Calculated properties

Calculations on the recoil ejection of F from the surface of fluorinated α-Al2O3(0001), with 5.1 terminal F and 5.1 bridging F per nm² (T = 0 K, cell area A = 1.37 nm², E$_{recoil}$ = 8.106 eV, outward and ⊥ surface, outermost F bound to 1 surface Al, single trajectory) with r²SCAN molecular dynamics yield an upward displacement of the F atom at 6.21 fs of 0.53 Å, an upward displacement of the F atom at 13.74 fs of 1.06 Å, an upward displacement of the F atom at 21.71 fs of 1.50 Å, an upward displacement of the F atom at 34.32 fs of 2.03 Å, an upward displacement of the F atom at 50.98 fs of 2.55 Å and an upward displacement of the F atom at 68.98 fs of 3.00 Å. Calculations on an O atom (bonded to 3 In and 1 Ga; 2.55 Å from the defect) at interstitial H (charge -1; as H on metal; nearest metals In at 1.8 Å, In at 2.0 Å, Ga at 2.4 Å, In at 2.9 Å and In at 3.5 Å) in amorphous In-Ga-O with In:Ga = 3:1 with LAK on r²SCAN geometries (remark: such values missed their lab check; a learned potential made the glass; usually not the lowest form at this charge; includes a lasting rearrangement of the glass; the sign means little, as η is near 1) yield a NQCC C_Q for ¹⁷O of -3.78 MHz. Calculations on AuTe2I (Pmma, No. 51) (r2SCAN structure, axes b < c < a) with DFT-PBEsol (remark: without dispersion, so weakly bound layers or chains may lie too far apart; its Fermi surface is small, so slight doping could change this greatly) yield a G/A (ballistic) across (001) of 0.0372 ×10¹⁵ S/m², a G/A (ballistic) across (100) of 0.0242 ×10¹⁵ S/m², a G/A (ballistic) across (010) of 0.0569 ×10¹⁵ S/m², a G/A (ballistic) across (110) of 0.0554 ×10¹⁵ S/m², a G/A (ballistic) across (101) of 0.0367 ×10¹⁵ S/m² and a G/A (ballistic) across (011) of 0.0526 ×10¹⁵ S/m². Calculations on an In atom (bonded to 5 O at 2.06 to 2.23 Å) in amorphous InGaZnO$_4$ generated with a cooling rate of 270 K/ps (quenched, defect-free, sample ID 5) with DFT-r2SCAN (remark: such values missed their lab check, which had only other elements; a learned potential made the glass) yield a ¹¹⁵In NMR quadrupolar coupling parameter C_Q of 367 MHz and an EFG asymmetry parameter η of 0.84.